HSE predicts that a neutral missing titanium atom in Ti₆Sn₂O (P-3m1) (27-atom cell, chemical potentials of the pure elements) (remark: doubtful: it includes the strain energy of another functional's geometry) has a defect formation energy of 1.6 eV.
PET-MAD-S 1.6 (machine-learned potential) gives a neutral silicon antisite on the platinum site in Nb₂PtSi₂ (P4/mbm) (30-atom cell, chemical potentials of the pure elements) a defect formation energy of 2.1 eV.
r²SCAN predicts that a neutral Sb vacancy in Sc3C2Sb (P63/mmc) (36-atom cell, from the pure elements) has a defect formation energy of 1.1 eV.
HSE predicts that a neutral O interstitial in cubic perovskite SrFeO3 (Pm-3m) (35-atom cell, from the pure elements) (remark: doubtful: it includes the strain energy of another functional's geometry) has a defect formation energy of 2.2 eV.
PET-OMat-S (machine-learned potential) predicts that neutral interstitial hydrogen in TiIrAl₃ (Pm-3m) (30-atom cell, chemical potentials of the pure elements) has a defect formation energy of 0.8 eV.
GGA-PBEsol predicts that a neutral missing tin atom in Pd₃Sn₂S₂ (I2₁3) (28-atom cell, chemical potentials of the pure elements) (remark: doubtful: this method may have relaxed the cell to another structure than the given one) has a defect formation energy of 1.6 eV.
r²SCAN+D3(BJ) predicts that a neutral F interstitial in Hf2ZrTi2S10 (P-3m1) (45-atom cell, from the pure elements) has a defect formation energy of -1.1 eV.
r²SCAN+D3(BJ) gives a neutral O interstitial in PdAu3 (Pmm2) (32-atom cell, Au-rich) a defect formation energy of 1.6 eV.